First-principles data

| Crystal | Space group | Theory | Remark | Magnetic moment per atom [μ_B/atom] |
|---|---|---|---|---|
| InZr2TiN5 | P6_3/mmc | r2SCAN meta-GGA | - | 0.00 |
| AsTeF | P2 | r²SCAN+rVV10 | - | 0.00 |
| IrP2 (iridium diphosphide) | P2_1/c | r²SCAN+rVV10 | - | 0.00 |
| Sr3MnAsF5 | P6_3mc | HSE06 hybrid DFT | - | 0.00 |
| Li9Ca2AlNF13 | I4mm | r2SCAN meta-GGA | - | 0.00 |
| LiAgAl2Te4 | Pm | r²SCAN+rVV10 | - | 0.00 |
| Ru2VO5 | P-1 | r²SCAN+U | the magnetic order is undecided | 0.06 |
| MnInMoO4 | Imma | r²SCAN+U | - | 0.00 |
| Y5N4 | I4/mmm | r2SCAN meta-GGA | - | 0.00 |
| Zn2S3 | I4_1/amd | r²SCAN+rVV10 | - | 0.00 |
| Bi4O5S | P2/c | r²SCAN+rVV10 | - | 0.00 |
| Zn2TeS | Pca21 | r²SCAN+rVV10 | - | 0.00 |